With SevenNet-0 (machine-learned potential), we obtain for CoPtAgCu (Pmm2) an arithmetic mean of the Voigt and Reuss shear moduli of 22.33 GPa, an aggregate Young's modulus Y (VRH) of 63.84 GPa, a Poisson's ratio from the Hill-averaged bulk and shear moduli of 0.429, a vL (polycrystal) of 3.828 km/s, an aggregate shear-wave velocity VS of 1.347 km/s and a Debye temperature (elastic) of 187.6 K.